{"formula": "GaAlO3", "sg": "Cm, monoclinic", "case": "+1.5% (001) biaxial strain, out-of-plane dimension fixed", "xc": "GGA-PBEsol", "avg. NN distance rNN [Å]": 1.839, "minimum distance from O to its nearest neighbors [Å]": 1.785, "distance from oxygen to the furthest atom in its first coordination sphere [Å]": 2.075}
{"formula": "ordered NbAs0.5P0.5", "sg": "Imm2, orthorhombic", "case": "[010]–[100] shear strain: +4.5%", "xc": "GGA-PBEsol", "avg. NN distance rNN [Å]": 2.512, "minimum distance from As to its nearest neighbors [Å]": 2.540, "distance from arsenic to the furthest atom in its first coordination sphere [Å]": 2.639}
{"formula": "YSc2InN4", "sg": "R-3m", "case": "-3.6% uniaxial strain along [0001]", "xc": "HSE", "computed minimum direct band gap [eV]": 2.730}
{"formula": "ordered Ta0.5Nb1.5AsBi", "sg": "Pmm2, orthorhombic", "case": "uniaxially strained by +4.5% along [001]", "xc": "r²SCAN0", "computed energy gap [eV]": 0.00}